We ran rev-vdW-DF2 on SbBN₂ (space group P-3m1) and found that its frequency of the lowest Γ-point optical mode (negative values denote imaginary frequencies) is 10.53 1/cm.